DFT results

Formula & Space group & Case & Functional & Remark & Result \\
\hline
amorphous Ga-Zn oxide (Ga:Zn = 1:2) & - & O atom (bonded to 1 Ga and 2 Zn; to 1 Ga and 3 Zn without the defect; 2.75 Å from the defect) at interstitial H (charge -1; as H on metal; nearest metals Zn at 1.6 Å, Zn at 1.8 Å, Ga at 3.2 Å, Ga at 3.4 Å and Zn at 3.5 Å) & r2SCAN & such values missed their lab check; a learned potential made the glass; usually not the lowest form at this charge; includes a lasting rearrangement of the glass & C_Q(¹⁷O) 5.11 MHz; asymmetry parameter η of the electric field gradient tensor 0.07 \\
the reaction Ir(EtCp)(chd)* + O* → Ir(EtCp)* + cyclo[CH(O)CHCH2CH2CHCH]* on Ir(211) precovered with 7.7 O per nm² & - & 1.82 nm² cell, chd: 1,3-cyclohexadiene & optB88-vdW//rev-vdW-DF2 & the same calculation in rev-vdW-DF2 missed its lab check on clean surfaces' barriers; an adsorbate's ring lies on the surface, and has nearly left its metal; the barrier may be too high, as the path starts above the reactants' lowest state; the path may rise further; only an estimate, as no saddle converged; further bonds break past the saddle & activation barrier from reactants adsorbed at infinite separation 2.48 eV \\
wurtzite gallium mononitride & - & Sc–F complex (ScGa–FN), net magnetization 0 μB (q = +2), 1 μB (q = +1) & HISS & one charge is never the lowest (negative U); such values missed their lab check & reorganization energy in charge state +2, from the optimized geometry of charge state +1 1.63 eV \\
formation of PtH(CH$_3$)$_2$(PH$_2$) from Pt(CH$_3$)$_2$ and PH$_3$ by gas-phase oxidative addition & - & - & r2SCAN-D4//ωB97X-D3(BJ) & the same calculation in ωB97M-V missed its lab check on activation energies; a lower saddle may exist; strong spin-orbit coupling is left out & enthalpic barrier at 298 K from infinitely separated reactants along the triplet reaction path 88.8 kJ mol⁻¹ \\
amorphous indium gallium zinc oxide with an atomic ratio of In:Ga:Zn = 4:1:1 & - & O atom (bonded to 2 In and 1 Ga; 3.95 Å from the defect) at an O vacancy with one H 4.1 Å away (charge -1; as H on metal; the missing O was bonded to 3 In and 1 Ga; the metals nearest to the vacant site are In at 1.6 Å, In at 1.7 Å, In at 2.5 Å, In at 3.3 Å and In at 3.4 Å) & r2SCAN & such values missed their lab check; a learned potential made the glass; it may ionize in a larger cell; metals trap two of the electrons, and in HSE06 such forms are almost never as stable as charge +1 & C_Q(¹⁷O) 4.32 MHz; asymmetry parameter η of the electric field gradient tensor 0.58 \\
regular near-interface Si-N bond for nitrided SiO$_2$ on polar-face 4H-SiC & - & 1.6 Å into the amorphous SiO2 from interface 1, the Si face, (0001), of 4H-SiC against nitrided SiO2, total charge 0, reaction: Si-N + H2 → Si-H + H-N & HSE06 & one path at one site in one model; may include a change elsewhere in the stack; not checked against measurements & activation energy of the forward reaction 2.24 eV; E$_{TS}$ − E$_{FS}$ 1.40 eV; ΔE$_{rxn}$ 0.84 eV \\
the reaction SiH3CH3* → CH3* + SiH3* on Si-terminated CoSi2(111) precovered with 2.7 Me-amd per nm² & - & 1.49 nm² cell, Me-amd: N,N'-dimethylacetamidinate & rev-vdW-DF2 & this method missed its lab check on clean surfaces' barriers; the layer rearranges into a lower form than its reference; the layer has a lower arrangement that the search missed; counts from the reactant's rearranged layer; the top may be too high, as its layer is in a higher form than the reactant's; the barrier may be too low, as DFT didn't follow the whole path & energy barrier for the surface reaction from the adsorbed initial state 2.10 eV \\
Si(111), with one H on each top Si atom & - & recoil ejection of SiH from the surface, kick 50° from the outward normal at a random open azimuth to the group SiH as a whole, which has 3 Si-Si bonds to the surface and whose Si lies 1.50 Å below the highest atom, 1.15 nm² cell at 0 K & HSE06 on r2SCAN geometries & the same calculation in r2SCAN missed its lab check on differences between elements' cohesive energies & neutral SiH removal energy at frozen geometry 7.10 eV \\
In$_2$O$_3$ in the amorphous phase & - & In atom (bonded to 5 O; 3.25 Å from the defect) at interstitial H (charge -1; as a hydroxyl; nearest metals In at 2.6 Å, In at 2.7 Å, In at 2.7 Å, In at 2.8 Å and In at 2.9 Å) & r2SCAN & not checked against measurements; a learned potential made the glass; it may ionize in a larger cell; metals trap two of the electrons, and in HSE06 such forms are almost never as stable as charge +1; includes a lasting rearrangement of the glass; without the cell's charged background, about 0.2 eV higher per unit of positive charge; with the core hole its sign may differ & In 1s XPS binding energy shift (initial-state approximation) referenced to the mean of all In sites in the defect-free film -0.14 eV; initial-state In 1s core-level binding energy shift relative to the same atom in the defect-free structure -0.01 eV \\
HfO$_2$:Sc (Pca2₁, 6.25% cation-site substitution, 1.56% of O sites vacant for charge balance) & - & (001) film, +3% biaxial strain, Hf$_{30}$Sc$_2$O$_{63}$ SQS cell, homogeneous polarization switching via Pbcm with O crossing the cation planes & LDA & not checked against measurements & energy barrier for polarization reversal 154.5 meV per formula unit; ΔE between final and initial polarization states, E$_{final}$ − E$_{initial}$, with dopants kept on their original sites 2.2 meV per formula unit; P$_{sp}$ (half the switching charge along c) 69.4 μC/cm2 \\
monoclinic zirconium(IV) oxide & P2$_1$/c, no. 14 & Tc-on-Zr substitution (TcZr), charge +1, spin 1, about C1 symmetry, nucleus: O with 1 Tc at 2.05 Å and 3 Zr at 2.18 to 2.31 Å, 2.05 Å from the atom with the most spin & r2SCAN on HSE06 geometries & - & eQV_zz/h at the ¹⁷O nucleus -4.12 MHz; N↑ − N↓ in the atom's Voronoi cell 0.046 electrons \\
an O vacancy near the interface of SiO2 on the polar faces of GaN & - & 6.1 Å into the amorphous SiO2 from interface 1, the Ga face, (0001), of GaN against SiO2, total charge 0, reaction: Si-Si + HF → Si-F + H-Si & RPBE & one path at one site in one model; may include a change elsewhere in the stack; not checked against measurements & E$_{IS}$ relative to neutral site + HF(g) 0.27 eV; relative energy of the transition state (zero: separated neutral site and HF gas molecule) 1.47 eV; energy of the final state with respect to the neutral site plus free HF -2.42 eV \\